Simulation summary

tetragonal Hf4AgIn5 in P4/mmm by r2SCAN => plasma energy 4.68 eV, vF,rms 5.99 ×10⁵ m/s, resistivity–mean free path product (ρλ) 14.3 ×10⁻¹⁶ Ω m², smallest intraband plasma frequency 3.79 eV, plasma frequency along the direction where it is highest 5.07 eV, product of resistivity and electron mean free path along the most favourable axis 12.3 ×10⁻¹⁶ Ω m²
monoclinic UCo2Ge2 in C2/m by r2SCAN => plasma energy 1.66 eV, vF,rms 1.51 ×10⁵ m/s, resistivity–mean free path product (ρλ) 30.9 ×10⁻¹⁶ Ω m², smallest intraband plasma frequency 1.34 eV, plasma frequency along the direction where it is highest 1.87 eV, product of resistivity and electron mean free path along the most favourable axis 26.7 ×10⁻¹⁶ Ω m²
monoclinic Cs2TlPbBr6 in P21/c by r2SCAN+rVV10 => plasma energy 1.99 eV, vF,rms 4.50 ×10⁵ m/s, resistivity–mean free path product (ρλ) 59.3 ×10⁻¹⁶ Ω m², smallest intraband plasma frequency 1.80 eV, plasma frequency along the direction where it is highest 2.29 eV, product of resistivity and electron mean free path along the most favourable axis 45.7 ×10⁻¹⁶ Ω m²
trigonal La2Au12Si7 in P-3 by r2SCAN => plasma energy 3.29 eV, vF,rms 5.23 ×10⁵ m/s, resistivity–mean free path product (ρλ) 25.4 ×10⁻¹⁶ Ω m², smallest intraband plasma frequency 2.89 eV, plasma frequency along the direction where it is highest 3.96 eV, product of resistivity and electron mean free path along the most favourable axis 18.1 ×10⁻¹⁶ Ω m²
orthorhombic Y6MgAl5 in Cmmm by r2SCAN => plasma energy 2.98 eV, vF,rms 4.76 ×10⁵ m/s, resistivity–mean free path product (ρλ) 27.6 ×10⁻¹⁶ Ω m², smallest intraband plasma frequency 2.65 eV, plasma frequency along the direction where it is highest 3.17 eV, product of resistivity and electron mean free path along the most favourable axis 24.2 ×10⁻¹⁶ Ω m²
monoclinic Mg6Ag3Ga in P21/m by r2SCAN => plasma energy 5.56 eV, vF,rms 8.88 ×10⁵ m/s, resistivity–mean free path product (ρλ) 14.9 ×10⁻¹⁶ Ω m², smallest intraband plasma frequency 5.33 eV, plasma frequency along the direction where it is highest 5.71 eV, product of resistivity and electron mean free path along the most favourable axis 14.0 ×10⁻¹⁶ Ω m²
trigonal ordered CaIn1.5Ga0.5 in P3m1 by r2SCAN => plasma energy 1.97 eV, vF,rms 5.39 ×10⁵ m/s, resistivity–mean free path product (ρλ) 72.6 ×10⁻¹⁶ Ω m², smallest intraband plasma frequency 1.39 eV, plasma frequency along the direction where it is highest 2.20 eV, product of resistivity and electron mean free path along the most favourable axis 58.4 ×10⁻¹⁶ Ω m²
cubic ScMgPdGa in F-43m by r2SCAN => plasma energy 5.82 eV, vF,rms 6.64 ×10⁵ m/s, resistivity–mean free path product (ρλ) 10.4 ×10⁻¹⁶ Ω m²
tetragonal Pd6SnSb in P4/mmm by r2SCAN => plasma energy 3.77 eV, vF,rms 4.36 ×10⁵ m/s, resistivity–mean free path product (ρλ) 16.8 ×10⁻¹⁶ Ω m², smallest intraband plasma frequency 3.25 eV, plasma frequency along the direction where it is highest 4.00 eV, product of resistivity and electron mean free path along the most favourable axis 14.5 ×10⁻¹⁶ Ω m²
tetragonal Ti3MoZn2 in P4/mmm by r2SCAN => plasma energy 3.45 eV, vF,rms 2.92 ×10⁵ m/s, resistivity–mean free path product (ρλ) 13.2 ×10⁻¹⁶ Ω m², smallest intraband plasma frequency 2.42 eV, plasma frequency along the direction where it is highest 3.86 eV, product of resistivity and electron mean free path along the most favourable axis 10.6 ×10⁻¹⁶ Ω m²
orthorhombic SrPd4Pt in Cmmm by r2SCAN => plasma energy 4.81 eV, vF,rms 4.46 ×10⁵ m/s, resistivity–mean free path product (ρλ) 10.3 ×10⁻¹⁶ Ω m², smallest intraband plasma frequency 4.03 eV, plasma frequency along the direction where it is highest 5.43 eV, product of resistivity and electron mean free path along the most favourable axis 7.56 ×10⁻¹⁶ Ω m²
orthorhombic Y2Ir3Ge4 in Cmce by r2SCAN => plasma energy 3.27 eV, vF,rms 4.49 ×10⁵ m/s, resistivity–mean free path product (ρλ) 23.3 ×10⁻¹⁶ Ω m², smallest intraband plasma frequency 2.94 eV, plasma frequency along the direction where it is highest 3.75 eV, product of resistivity and electron mean free path along the most favourable axis 18.8 ×10⁻¹⁶ Ω m²
cubic Pd3In in Pm-3m by r2SCAN => plasma energy 5.21 eV, vF,rms 4.69 ×10⁵ m/s, resistivity–mean free path product (ρλ) 10.0 ×10⁻¹⁶ Ω m²
hexagonal SrCu4Ga6 in P-6m2 by r2SCAN => plasma energy 4.99 eV, vF,rms 7.61 ×10⁵ m/s, resistivity–mean free path product (ρλ) 16.6 ×10⁻¹⁶ Ω m², smallest intraband plasma frequency 4.48 eV, plasma frequency along the direction where it is highest 5.89 eV, product of resistivity and electron mean free path along the most favourable axis 12.9 ×10⁻¹⁶ Ω m²
Pt2Au13 in P-1 by r2SCAN => plasma energy 6.54 eV, vF,rms 10.2 ×10⁵ m/s, resistivity–mean free path product (ρλ) 12.3 ×10⁻¹⁶ Ω m², smallest intraband plasma frequency 5.78 eV, plasma frequency along the direction where it is highest 7.18 eV, product of resistivity and electron mean free path along the most favourable axis 10.5 ×10⁻¹⁶ Ω m²
hexagonal LiPd in P-6m2 by r2SCAN => plasma energy 6.30 eV, vF,rms 8.94 ×10⁵ m/s, resistivity–mean free path product (ρλ) 11.8 ×10⁻¹⁶ Ω m², smallest intraband plasma frequency 3.50 eV, plasma frequency along the direction where it is highest 7.31 eV, product of resistivity and electron mean free path along the most favourable axis 8.91 ×10⁻¹⁶ Ω m²
YIrAsO in P4/nmm by r2SCAN => plasma energy 3.57 eV, vF,rms 5.68 ×10⁵ m/s, resistivity–mean free path product (ρλ) 22.2 ×10⁻¹⁶ Ω m², smallest intraband plasma frequency 0.77 eV, plasma frequency along the direction where it is highest 4.34 eV, product of resistivity and electron mean free path along the most favourable axis 15.1 ×10⁻¹⁶ Ω m²
rhombohedral RbK2(CO3)2 in R-3m by r2SCAN => plasma energy 0.79 eV, vF,rms 0.84 ×10⁵ m/s, resistivity–mean free path product (ρλ) 71.7 ×10⁻¹⁶ Ω m², smallest intraband plasma frequency 0.11 eV, plasma frequency along the direction where it is highest 0.96 eV, product of resistivity and electron mean free path along the most favourable axis 48.4 ×10⁻¹⁶ Ω m²
orthorhombic Ca3Pd2Ge2 in Pbcm by r2SCAN => plasma energy 2.03 eV, vF,rms 3.20 ×10⁵ m/s, resistivity–mean free path product (ρλ) 40.7 ×10⁻¹⁶ Ω m², smallest intraband plasma frequency 1.07 eV, plasma frequency along the direction where it is highest 2.74 eV, product of resistivity and electron mean free path along the most favourable axis 24.2 ×10⁻¹⁶ Ω m²
tetragonal Sc2HfGa in P4/mmm by r2SCAN => plasma energy 3.86 eV, vF,rms 3.76 ×10⁵ m/s, resistivity–mean free path product (ρλ) 13.1 ×10⁻¹⁶ Ω m², smallest intraband plasma frequency 2.76 eV, plasma frequency along the direction where it is highest 4.31 eV, product of resistivity and electron mean free path along the most favourable axis 10.8 ×10⁻¹⁶ Ω m²
monoclinic IrSnAs in P21/c by r2SCAN => plasma energy 3.28 eV, vF,rms 4.72 ×10⁵ m/s, resistivity–mean free path product (ρλ) 23.6 ×10⁻¹⁶ Ω m², smallest intraband plasma frequency 2.51 eV, plasma frequency along the direction where it is highest 3.96 eV, product of resistivity and electron mean free path along the most favourable axis 16.7 ×10⁻¹⁶ Ω m²
V2CrRu3 in Cmmm by r2SCAN => plasma energy 4.51 eV, vF,rms 3.55 ×10⁵ m/s, resistivity–mean free path product (ρλ) 9.97 ×10⁻¹⁶ Ω m², smallest intraband plasma frequency 3.94 eV, plasma frequency along the direction where it is highest 4.93 eV, product of resistivity and electron mean free path along the most favourable axis 7.93 ×10⁻¹⁶ Ω m²
La6SiSb2Se3 in C2/m by r2SCAN+rVV10 => plasma energy 3.28 eV, vF,rms 6.08 ×10⁵ m/s, resistivity–mean free path product (ρλ) 28.6 ×10⁻¹⁶ Ω m², smallest intraband plasma frequency 3.19 eV, plasma frequency along the direction where it is highest 3.33 eV, product of resistivity and electron mean free path along the most favourable axis 27.2 ×10⁻¹⁶ Ω m²
Zr2S in Pnma by r2SCAN => plasma energy 2.09 eV, vF,rms 2.31 ×10⁵ m/s, resistivity–mean free path product (ρλ) 27.9 ×10⁻¹⁶ Ω m², smallest intraband plasma frequency 1.68 eV, plasma frequency along the direction where it is highest 2.47 eV, product of resistivity and electron mean free path along the most favourable axis 20.9 ×10⁻¹⁶ Ω m²
monoclinic Ti3Nb2Mo in P21/m by r2SCAN => plasma energy 3.53 eV, vF,rms 2.83 ×10⁵ m/s, resistivity–mean free path product (ρλ) 12.4 ×10⁻¹⁶ Ω m², smallest intraband plasma frequency 3.13 eV, plasma frequency along the direction where it is highest 4.14 eV, product of resistivity and electron mean free path along the most favourable axis 9.45 ×10⁻¹⁶ Ω m²
tetragonal Sr2YPd4Sn3 in P-4m2 by r2SCAN => plasma energy 3.37 eV, vF,rms 4.87 ×10⁵ m/s, resistivity–mean free path product (ρλ) 21.8 ×10⁻¹⁶ Ω m², smallest intraband plasma frequency 2.04 eV, plasma frequency along the direction where it is highest 3.87 eV, product of resistivity and electron mean free path along the most favourable axis 16.5 ×10⁻¹⁶ Ω m²
monoclinic Nb2Cr2C3 in C2/m by r2SCAN => plasma energy 2.64 eV, vF,rms 3.23 ×10⁵ m/s, resistivity–mean free path product (ρλ) 24.6 ×10⁻¹⁶ Ω m², smallest intraband plasma frequency 2.49 eV, plasma frequency along the direction where it is highest 2.71 eV, product of resistivity and electron mean free path along the most favourable axis 21.6 ×10⁻¹⁶ Ω m²
orthorhombic VW14Mo in Cmmm by r2SCAN => plasma energy 6.79 eV, vF,rms 8.79 ×10⁵ m/s, resistivity–mean free path product (ρλ) 10.0 ×10⁻¹⁶ Ω m², smallest intraband plasma frequency 6.75 eV, plasma frequency along the direction where it is highest 6.87 eV, product of resistivity and electron mean free path along the most favourable axis 9.81 ×10⁻¹⁶ Ω m²
rhombohedral Y8BTe3Se3 in R-3m by r2SCAN+rVV10 => plasma energy 2.28 eV, vF,rms 3.11 ×10⁵ m/s, resistivity–mean free path product (ρλ) 32.8 ×10⁻¹⁶ Ω m², smallest intraband plasma frequency 1.74 eV, plasma frequency along the direction where it is highest 2.50 eV, product of resistivity and electron mean free path along the most favourable axis 27.9 ×10⁻¹⁶ Ω m²
HfZrGeC in P-6m2 by r2SCAN => plasma energy 4.46 eV, vF,rms 5.97 ×10⁵ m/s, resistivity–mean free path product (ρλ) 16.1 ×10⁻¹⁶ Ω m², smallest intraband plasma frequency 3.08 eV, plasma frequency along the direction where it is highest 5.01 eV, product of resistivity and electron mean free path along the most favourable axis 13.5 ×10⁻¹⁶ Ω m²
RuPt7 in Fm-3m by r2SCAN => plasma energy 4.76 eV, vF,rms 2.95 ×10⁵ m/s, resistivity–mean free path product (ρλ) 7.16 ×10⁻¹⁶ Ω m²
orthorhombic Y2Pt8Sb in Amm2 by r2SCAN => plasma energy 3.03 eV, vF,rms 3.97 ×10⁵ m/s, resistivity–mean free path product (ρλ) 23.3 ×10⁻¹⁶ Ω m², smallest intraband plasma frequency 2.39 eV, plasma frequency along the direction where it is highest 3.47 eV, product of resistivity and electron mean free path along the most favourable axis 17.8 ×10⁻¹⁶ Ω m²